Calculated properties

Within r2SCAN+rVV10, the reaction O-H* + Ta(NMe2)5 → O-Ta(NMe2)4* + HNMe2 (first ligand exchange) on hydroxylated β-Ga2O3(010) surface (5.8 terminal OH nm⁻², 5.8 bridging OH nm⁻²) (surface supercell of 1.37 nm²) is found to have a R(H-N) in the transition-state geometry, new bond of 1.31 Å, a R(Ta-O) in the transition-state geometry, new bond of 2.25 Å, a transition-state interatomic distance of the O–H bond broken in the reaction of 1.20 Å, a transition-state interatomic distance of the Ta–N bond broken in the reaction of 2.24 Å and a lower bound on ν‡ (imaginary mode, absolute value) of 873 cm-1.